{"compound": "gas-phase reaction CH3CH(CH3)NCHCHO → CH3C(CH3)NCHCHO + H", "method": "a collision-limit estimate on CCSD(T)//PBE0-D3(BJ) with Lindemann falloff", "remark": "not checked against measurements", "log10 of an upper bound on the rate constant in s⁻¹ at 300 °C, in 100 Pa of N2": -13.5}